DFT results

Q: What does HSE06 give for Nd2SnTe (I41/amd) (remark: without scattering by electrons; metallic, and in good metals electrons carry most of the heat; the lattice part leaves out scattering by electrons, so may be too high)?
A: The lattice contribution to the a-axis thermal conductivity at room temperature (HSE06 + BTE) is 20.42 W/m-K, the b-axis lattice thermal conductivity at room temperature (HSE06, phonon BTE) is 20.42 W/m-K, the BTE-predicted c-direction phonon thermal conductivity κph at room temperature in HSE06 is 15.45 W/m-K, the isotopically pure mean κL at room temperature (HSE06, BTE) is 20.12 W/m-K and the lattice thermal conductivity (LTC) along the highest-LTC direction, HSE06-BTE, 300 K is 20.42 W/m-K.

Task: estimate the HSE06 result for OPSmZn (R-3m, #166).
Answer: lattice contribution to the a-axis thermal conductivity at room temperature (HSE06 + BTE) 9.84 W/m-K, b-axis lattice thermal conductivity at room temperature (HSE06, phonon BTE) 9.84 W/m-K, BTE-predicted c-direction phonon thermal conductivity κph at room temperature in HSE06 5.47 W/m-K, Λ at κ_cum/κL = 0.5 (HSE06 phonon BTE, 300 K) 71.3 nm, isotopically pure mean κL at room temperature (HSE06, BTE) 8.67 W/m-K and proportion of heat-carrying phonon scattering due to 4-phonon interactions at room temperature (Peierls-Boltzmann equation, HSE06 hybrid functional) 6.2 %

Task: estimate the HSE06 result for Mn2O6Pb (P-31m, #162) (remark: without scattering by spins).
Answer: lattice contribution to the a-axis thermal conductivity at room temperature (HSE06 + BTE) 20.04 W/m-K, b-axis lattice thermal conductivity at room temperature (HSE06, phonon BTE) 20.04 W/m-K, BTE-predicted c-direction phonon thermal conductivity κph at room temperature in HSE06 17.09 W/m-K, isotopically pure mean κL at room temperature (HSE06, BTE) 19.13 W/m-K and lattice thermal conductivity (LTC) along the highest-LTC direction, HSE06-BTE, 300 K 20.04 W/m-K

Task: estimate the HSE06 result for InMg2O6Sb (R3, #146).
Answer: lattice contribution to the a-axis thermal conductivity at room temperature (HSE06 + BTE) 10.34 W/m-K, b-axis lattice thermal conductivity at room temperature (HSE06, phonon BTE) 10.34 W/m-K, BTE-predicted c-direction phonon thermal conductivity κph at room temperature in HSE06 11.32 W/m-K, Λ at κ_cum/κL = 0.5 (HSE06 phonon BTE, 300 K) 73.8 nm, isotopically pure mean κL at room temperature (HSE06, BTE) 10.72 W/m-K and proportion of heat-carrying phonon scattering due to 4-phonon interactions at room temperature (Peierls-Boltzmann equation, HSE06 hybrid functional) 3.3 %

Task: estimate the HSE06 result for PbZn2O4 (Imma).
Answer: lattice contribution to the a-axis thermal conductivity at room temperature (HSE06 + BTE) 7.94 W/m-K, b-axis lattice thermal conductivity at room temperature (HSE06, phonon BTE) 8.92 W/m-K, BTE-predicted c-direction phonon thermal conductivity κph at room temperature in HSE06 8.69 W/m-K, Λ at κ_cum/κL = 0.5 (HSE06 phonon BTE, 300 K) 121.5 nm, isotopically pure mean κL at room temperature (HSE06, BTE) 8.56 W/m-K and proportion of heat-carrying phonon scattering due to 4-phonon interactions at room temperature (Peierls-Boltzmann equation, HSE06 hybrid functional) 8.0 %

Q: What does HSE06 give for BaTe3Zr (Pnma, #62) (remark: k-mesh untested)?
A: The lattice contribution to the a-axis thermal conductivity at room temperature (HSE06 + BTE) is 0.84 W/m-K, the b-axis lattice thermal conductivity at room temperature (HSE06, phonon BTE) is 1.99 W/m-K, the BTE-predicted c-direction phonon thermal conductivity κph at room temperature in HSE06 is 0.68 W/m-K, the isotopically pure mean κL at room temperature (HSE06, BTE) is 1.18 W/m-K and the lattice thermal conductivity (LTC) along the highest-LTC direction, HSE06-BTE, 300 K is 1.99 W/m-K.

Q: What does HSE06 give for Ca4N4Si (P2_1/c, #14)?
A: The lattice contribution to the a-axis thermal conductivity at room temperature (HSE06 + BTE) is 3.98 W/m-K, the b-axis lattice thermal conductivity at room temperature (HSE06, phonon BTE) is 3.05 W/m-K, the BTE-predicted c-direction phonon thermal conductivity κph at room temperature in HSE06 is 2.83 W/m-K, the Λ at κ_cum/κL = 0.5 (HSE06 phonon BTE, 300 K) is 33.1 nm, the isotopically pure mean κL at room temperature (HSE06, BTE) is 3.38 W/m-K and the proportion of heat-carrying phonon scattering due to 4-phonon interactions at room temperature (Peierls-Boltzmann equation, HSE06 hybrid functional) is 7.4 %.

Q: What does HSE06 give for α-CoO4S (remark: without scattering by spins)?
A: The lattice contribution to the a-axis thermal conductivity at room temperature (HSE06 + BTE) is 5.78 W/m-K, the b-axis lattice thermal conductivity at room temperature (HSE06, phonon BTE) is 4.43 W/m-K, the BTE-predicted c-direction phonon thermal conductivity κph at room temperature in HSE06 is 3.67 W/m-K, the isotopically pure mean κL at room temperature (HSE06, BTE) is 4.65 W/m-K and the lattice thermal conductivity (LTC) along the highest-LTC direction, HSE06-BTE, 300 K is 5.78 W/m-K.

Q: What does HSE06 give for ordered ZnGe0.5Si0.5As2 (I-4, #82)?
A: The lattice contribution to the a-axis thermal conductivity at room temperature (HSE06 + BTE) is 19.16 W/m-K, the b-axis lattice thermal conductivity at room temperature (HSE06, phonon BTE) is 19.16 W/m-K, the BTE-predicted c-direction phonon thermal conductivity κph at room temperature in HSE06 is 19.33 W/m-K, the Λ at κ_cum/κL = 0.5 (HSE06 phonon BTE, 300 K) is 253.8 nm, the isotopically pure mean κL at room temperature (HSE06, BTE) is 19.86 W/m-K and the proportion of heat-carrying phonon scattering due to 4-phonon interactions at room temperature (Peierls-Boltzmann equation, HSE06 hybrid functional) is 8.6 %.

Q: What does HSE06 give for Ba3Lu4O9 (R3, #146)?
A: The lattice contribution to the a-axis thermal conductivity at room temperature (HSE06 + BTE) is 1.41 W/m-K, the b-axis lattice thermal conductivity at room temperature (HSE06, phonon BTE) is 1.41 W/m-K, the BTE-predicted c-direction phonon thermal conductivity κph at room temperature in HSE06 is 1.64 W/m-K, the Λ at κ_cum/κL = 0.5 (HSE06 phonon BTE, 300 K) is 6.9 nm, the isotopically pure mean κL at room temperature (HSE06, BTE) is 1.49 W/m-K and the proportion of heat-carrying phonon scattering due to 4-phonon interactions at room temperature (Peierls-Boltzmann equation, HSE06 hybrid functional) is 10.6 %.

Q: What does HSE06 give for AsGaMg2N4 (Pmn2_1, #31)?
A: The lattice contribution to the a-axis thermal conductivity at room temperature (HSE06 + BTE) is 68.55 W/m-K, the b-axis lattice thermal conductivity at room temperature (HSE06, phonon BTE) is 46.79 W/m-K, the BTE-predicted c-direction phonon thermal conductivity κph at room temperature in HSE06 is 67.66 W/m-K, the Λ at κ_cum/κL = 0.5 (HSE06 phonon BTE, 300 K) is 293.8 nm, the isotopically pure mean κL at room temperature (HSE06, BTE) is 63.10 W/m-K and the proportion of heat-carrying phonon scattering due to 4-phonon interactions at room temperature (Peierls-Boltzmann equation, HSE06 hybrid functional) is 2.1 %.

Task: estimate the HSE06 result for Al6C3N2 (R-3m, #166).
Answer: lattice contribution to the a-axis thermal conductivity at room temperature (HSE06 + BTE) 46.46 W/m-K, b-axis lattice thermal conductivity at room temperature (HSE06, phonon BTE) 46.46 W/m-K, BTE-predicted c-direction phonon thermal conductivity κph at room temperature in HSE06 29.48 W/m-K, Λ at κ_cum/κL = 0.5 (HSE06 phonon BTE, 300 K) 50.7 nm, isotopically pure mean κL at room temperature (HSE06, BTE) 40.85 W/m-K and proportion of heat-carrying phonon scattering due to 4-phonon interactions at room temperature (Peierls-Boltzmann equation, HSE06 hybrid functional) 3.2 %

Task: estimate the HSE06 result for zinc-blende CdS (F-43m).
Answer: lattice contribution to the a-axis thermal conductivity at room temperature (HSE06 + BTE) 18.83 W/m-K, b-axis lattice thermal conductivity at room temperature (HSE06, phonon BTE) 18.83 W/m-K, BTE-predicted c-direction phonon thermal conductivity κph at room temperature in HSE06 18.83 W/m-K, Λ at κ_cum/κL = 0.5 (HSE06 phonon BTE, 300 K) 226.5 nm, isotopically pure mean κL at room temperature (HSE06, BTE) 19.88 W/m-K and proportion of heat-carrying phonon scattering due to 4-phonon interactions at room temperature (Peierls-Boltzmann equation, HSE06 hybrid functional) 29.5 %
Experiment gives CdS (greenockite, P63mc) a thermal conductivity of 14 W/(m K) (in the basal plane). Experiment gives CdS (phase not stated) a thermal conductivity of 20 W/(m K) (along c, 300 K, lattice part).

Q: What does HSE06 give for walstromite (BaCa2O9Si3)?
A: The lattice contribution to the a-axis thermal conductivity at room temperature (HSE06 + BTE) is 2.24 W/m-K, the b-axis lattice thermal conductivity at room temperature (HSE06, phonon BTE) is 1.91 W/m-K, the BTE-predicted c-direction phonon thermal conductivity κph at room temperature in HSE06 is 1.93 W/m-K, the Λ at κ_cum/κL = 0.5 (HSE06 phonon BTE, 300 K) is 18.3 nm, the isotopically pure mean κL at room temperature (HSE06, BTE) is 2.04 W/m-K and the proportion of heat-carrying phonon scattering due to 4-phonon interactions at room temperature (Peierls-Boltzmann equation, HSE06 hybrid functional) is 10.0 %.

Q: What does HSE06 give for GaLa3O6 (Cmc2_1, #36)?
A: The lattice contribution to the a-axis thermal conductivity at room temperature (HSE06 + BTE) is 2.58 W/m-K, the b-axis lattice thermal conductivity at room temperature (HSE06, phonon BTE) is 2.06 W/m-K, the BTE-predicted c-direction phonon thermal conductivity κph at room temperature in HSE06 is 3.56 W/m-K, the Λ at κ_cum/κL = 0.5 (HSE06 phonon BTE, 300 K) is 38.2 nm, the isotopically pure mean κL at room temperature (HSE06, BTE) is 2.74 W/m-K and the proportion of heat-carrying phonon scattering due to 4-phonon interactions at room temperature (Peierls-Boltzmann equation, HSE06 hybrid functional) is 7.5 %.

Task: estimate the HSE06 result for Mn5O8 (C2/m, #12) (remark: without scattering by spins).
Answer: lattice contribution to the a-axis thermal conductivity at room temperature (HSE06 + BTE) 10.78 W/m-K, b-axis lattice thermal conductivity at room temperature (HSE06, phonon BTE) 15.10 W/m-K, BTE-predicted c-direction phonon thermal conductivity κph at room temperature in HSE06 16.92 W/m-K, isotopically pure mean κL at room temperature (HSE06, BTE) 13.87 W/m-K and lattice thermal conductivity (LTC) along the highest-LTC direction, HSE06-BTE, 300 K 17.00 W/m-K